DFT results

We ran r²SCAN+rVV10 on one C atom on free-standing monolayer h-BN with a divacancy (remark: r2SCAN+rVV10 missed the one such barrier measured; only between two bound sites, not for getting free; the top is a crossing of two spin states, not a saddle) and found that its ΔE‡ for passage through the sheet (from the landing site) is 0.70 eV.
When TiO₂ (anatase, 16 f.u.) with Ti partially replaced by 1 Sc and 1 V (lowest-energy arrangement identified, zero stress, space group P1, ideal anatase setting with a ≤ b, monodomain, clamped (constant-strain) response at 0 K) is calculated with DFT (LDA) (remark: the same calculation in r2SCAN+rVV10 missed its lab check; the cell is polar, so this may be a frozen ferroelectric's response), the smallest eigenvalue of the static dielectric tensor is 27.2, the intermediate principal static dielectric constant is 48.0 and the maximum static dielectric eigenvalue ε_max is 55.7.
When Al-site Cd at the (11-20) prism-plane stacking fault in aluminium nitride (AlN) (P6₃mc) (R = 1/2[1-101], q = -1) is calculated with HSE06 on r²SCAN geometries (remark: not checked against measurements), the segregation energy at the site closest to the fault plane (negative = bound) is -0.454 eV.
When the reaction Ru(EtCp)(dmpd) → Ru(EtCp)* + dmpd* (Ru(EtCp)(dmpd) = (2,4-dimethylpentadienyl)(ethylcyclopentadienyl)ruthenium) at a full inhibitor layer of pyridine (bound by pyridine → C5H4N* + ½ H2; 4.5 per nm²) on pristine (100) surface of TiN (1.78 nm² surface unit cell, gas-phase pressure of 10 Pa) is calculated with transition-state theory on r²SCAN+rVV10 (remark: not checked against measurements; from a constrained structure, not a true saddle; its electronic state is in doubt; the final products' energy is unknown; with estimated vibrations), the log₁₀ of the net reaction rate per surface site (s⁻¹) at 150 °C, side reactions ignored is -100.3, the log₁₀ of the net reaction rate per surface site (s⁻¹) at 250 °C, side reactions ignored is -81.5 and the log₁₀ of the net reaction rate per surface site (s⁻¹) at 350 °C, side reactions ignored is -68.6.
When the gas-phase reaction Ta(CH3O)5 → TaO(CH3O)4 + CH3 is calculated with ωB97M(2)//PBE0-D3(BJ) (remark: not checked against measurements), the molar reaction enthalpy at 298 K is 371.7 kJ/mol.
When ZrO₂:Y,F (antipolar Pbca, Y = 3.12% of cations, F = 1.56% of anions) (zero stress, one Zr₃₁YO₆₃F special quasirandom structure (SQS)) is calculated with DFT (LDA) (remark: not checked against measurements), the min(apc, bpc, cpc) is 4.996 angstrom, the middle pseudocubic lattice parameter is 5.043 angstrom and the max(apc, bpc, cpc) is 5.217 angstrom.
When a Zn atom (bonded to 4 O; to 5 O without the defect; 2.24 Å from the defect) at an O vacancy (charge 0; the missing O was bonded to 1 Ga and 3 Zn; nearest metals Ga at 1.4 Å, Zn at 1.7 Å, Zn at 2.0 Å, Zn at 2.2 Å and In at 2.9 Å) in amorphous phase of In-Ga-Zn-O with 1:1:2 cation stoichiometry is calculated with DFT-r2SCAN (remark: such values missed their lab check; a learned potential made the glass), the ⁶⁷Zn quadrupolar coupling constant C_Q is -16.6 MHz and the EFG asymmetry parameter η is 0.63.
We ran DD-RSH-CAM on interstitial Ag in beta-Si3N4 (P63/m) and found that its d_min(Ag–N), q = +1 is 2.39 angstrom, its d_min(Ag–N), q = 0 is 2.53 angstrom, its d_min(Ag–N), q = -1 is 2.60 angstrom and its d_min(Ag–N), q = -3 is 2.54 angstrom.
We ran ωB97M-V/SMD//B3LYP-D4 on aqueous-phase silicon–nitrogen bond hydrolysis assisted by H₃PO₄ in silicon nitride modeled as the Si(NH₂)₂(OH)-N(SiH₃)₂ cluster (3 additional explicit water molecules, 1 M etchant, associative mechanism) (remark: this method missed its lab check; the change with temperature is unreliable; probably overstates the barrier, as another protonated group would leave first; ωB97M-V's Si-N barriers are far below those from measured etch rates) and found that its ΔG‡(80 °C, largest rise from reactants or any earlier minimum) is 58.9 kJ/mol, its log10(k_Eyring/s⁻¹) per bond at 80 °C with 1 mol/L etchant is 4.2, its ΔG‡(160 °C, largest rise from reactants or any earlier minimum) is 59.7 kJ/mol and its log10(k_Eyring/s⁻¹) per bond at 160 °C with 1 mol/L etchant is 5.8.
When gaseous Bi(SH)3⁺ (doublet, cation of: tris(sulfanyl)bismuth) is calculated with ωB97X-D3(BJ), the Hirshfeld charge on Bi is 0.64 e, the least positive Hirshfeld charge on one sulfanyl ligand is 0.02 e, the most positive Hirshfeld charge on one sulfanyl ligand is 0.17 e, the Hirshfeld spin population ρ_spin(Bi) is -0.01, the lowest Hirshfeld spin population on one sulfanyl ligand is -0.01 and the highest Hirshfeld spin population on one sulfanyl ligand is 0.53.
When (tert-butylimido)tris(dimethylamido)tantalum adsorbed on a full inhibitor layer of butanethiol (bound by BuSH → C4H9* + S* + ½ H2; 2.7 per nm²), less one molecule per cell, on W(110) (clean surface) (1.48 nm² of surface per supercell) is calculated with r²SCAN+rVV10 (remark: the inhibitors move aside, over an unknown barrier), the closest Ta···W contact, Ta of the molecule to W of the surface is 3.28 angstrom, the closest N···W contact, N of the molecule to W of the surface is 2.24 angstrom, the Δz of the precursor's Ta from the undisturbed layer's top heavy atom, positive above it is -1.6 angstrom and the net charge of the adsorbed molecule by Bader charge analysis is -0.25 e.
We ran rev-vdW-DF2 on C₂H₄* → CH₂CH* + H* on Ru(10-15) (remark: this method missed its lab check) and found that its activation energy from the adsorbed reactant is 0.51 eV and its Ea,app (from the gas-phase reactant) is -1.26 eV.
We ran DFT-r2SCAN on a Ga atom (neighbours O at 1.92, 1.94 and 1.96 Å; nearest metal Zn at 3.09 Å; 1.81 Å from the defect) with the most spin in its sphere at an O vacancy holding one H (charge 0; as H on metal; the missing O was bonded to 2 Ga and 1 Zn; nearest metals Ga at 1.8 Å, Ga at 2.0 Å, Zn at 2.3 Å, In at 3.4 Å and In at 3.9 Å) in low-density a-InGaZnO₄ (ρ = 5.24 g/cm³) (remark: not checked against measurements; a learned potential made the glass; it may ionize in a larger cell; this method's Ga and In couplings were 30 to 70% too small in two measured radicals; the isotropic part lacks core polarization; this form is never the stable one in HSE06) and found that its isotropic ⁶⁹Ga hyperfine interaction A_iso is 3969 MHz, its gallium-69 principal hyperfine value of least magnitude is 3903 MHz, its ⁶⁹Ga hyperfine principal value (intermediate in magnitude) is 3906 MHz and its ⁶⁹Ga HFC tensor principal value of greatest magnitude is 4097 MHz.
When the reaction HMe-amd* → Me-amd* + H* on Al/Ir-terminated IrAl(110) (HMe-amd: N,N'-dimethylacetamidine, Me-amd: N,N'-dimethylacetamidinate) is calculated with harmonic transition-state theory on r²SCAN+rVV10//rev-vdW-DF2 (remark: the same calculation in rev-vdW-DF2 missed its lab check on barriers), the log10(k1/s⁻¹), forward step, T = 200 °C is 11.5, the log10(k1/s⁻¹), forward step, T = 300 °C is 12.1, the log10(k1/s⁻¹), forward step, T = 400 °C is 12.5, the log10 of the backward rate constant in site⁻¹ s⁻¹ at 300 °C and unit coverages is 3.9 and the log₁₀ of the surface reaction probability per collision from the gas phase at 300 °C is 0.0.
When the gas-phase reaction AlF2I → AlFI + F is calculated with CCSD(T)//PBE0-D3(BJ) (remark: not checked against measurements), the molar reaction enthalpy at 298 K is 639.3 kJ/mol.
When a Ga atom (bonded to 4 O; 3.92 Å from the defect) at an O vacancy (charge +2; the missing O was bonded to 2 In and 1 Zn; nearest metals Zn at 2.0 Å, In at 2.4 Å, In at 2.5 Å, In at 3.4 Å and In at 3.5 Å) in amorphous In-Ga-Zn oxide (In:Ga:Zn = 5:1:3) is calculated with DFT-r2SCAN (remark: such values missed their lab check; a learned potential made the glass), the ⁷¹Ga QCC (C_Q) is 18.6 MHz and the EFG asymmetry parameter η is 0.78.
When ZrO₂ in the polar orthorhombic phase (space group Pca2_1, No. 29) with uncompensated V_O on 1.56% of O sites (-2% biaxially strained (111) film, modeled with a cell of Zr₃₂O₆₃) is calculated with r²SCAN+rVV10 (remark: not checked against measurements), the lattice constant a is 5.220 angstrom, the lattice parameter b is 5.025 angstrom and the lattice parameter c is 5.041 angstrom.
When the gas-phase dissociative ionization e⁻ + InCl3(py) → InCl3 + pyridine⁺ + 2 e⁻ (py: pyridine) is calculated with ωB97M-V//ωB97X-D3(BJ) (remark: not checked against measurements), the thermochemical threshold at 0 K is 10.53 eV.
When gaseous HfMe(NMe2) (name: (dimethylamido)(methyl)hafnium) is calculated with ωB97X-D3(BJ), the distance between the central Hf atom and a coordinating C atom is 2.183 angstrom, the hafnium–nitrogen distance is 2.000 angstrom and the ∠C–Hf–N is 128 deg.
When tricarbonyl(cycloheptatriene)molybdenum adsorbed on Si(100)-(2×1), with one H on each dimer atom (1.18 nm² cell) is calculated with transition-state theory on r²SCAN+rVV10 (remark: not checked against measurements), the log10 of the rate coefficient for molecular desorption in s⁻¹ at 150 °C is 12.4.
We ran r²SCAN+rVV10 on Pca2₁ HfO₂ with In on 6.25% and Ta on 6.25% of the cation sites (zero stress, one Hf₂₈In₂Ta₂O₆₄ SQS supercell, coherent switching path through the t-phase) and found that its average displacement of the anions with respect to the cations is 0.570 angstrom and its path-averaged effective charge of an anion is -1.95 e.
When the gas-phase dissociation MoCpH2 → MoH2 + Cp is calculated with ωB97M-V//ωB97X-D3(BJ) (remark: not checked against measurements), the 0 K bond dissociation energy is 3.50 eV.
We ran HSE06 on r²SCAN geometries on an In atom (bonded to 5 O; 2.62 Å from the defect) at an O vacancy (charge +2; the missing O was bonded to 2 In and 1 Ga; nearest metals In at 2.2 Å, Ga at 2.3 Å, In at 2.6 Å, In at 3.0 Å and Ga at 3.4 Å) in amorphous phase of In-Ga-Zn-O with 3:2:1 cation stoichiometry (remark: such values missed their lab check, which had only other elements; a learned potential made the glass) and found that its quadrupole coupling constant C_Q of ¹¹⁵In is -545 MHz.
When vacancy-compensated antipolar Pbca-ZrO₂ (6.25 cation% Al, 6.25 cation% Gd, 3.12% of O sites vacant) (zero stress, one Zr₂₈Al₂Gd₂O₆₂ special quasirandom structure (SQS)) is calculated with DFT-PBEsol (remark: not checked against measurements; 4f levels left out), the calculated energy gap (counting any defect levels) is 3.72 eV.